Calculated properties

Q: What does B3LYP give for O8 Si1 Ti1 Zr2 [#119] (+1% (001) biaxial strain)?
A: The computed E_gap is 5.5 eV.

Q: What does PBE0@PBE give for Al1 B3 N4 [#12] (-0.5% (001) biaxial strain) (remark: doubtful: the cell may not be fully relaxed)?
A: The computed E_gap is 4.8 eV.

Q: What does PBEsol give for Fe1 Ni2 Pt1 [#47] (+0.8% (001) biaxial strain)?
A: The computed E_gap is 0.0 eV.

Q: What does LDA give for MgLaYO4 [I4mm] (at 2 GPa)?
A: The computed E_gap is 2.6 eV.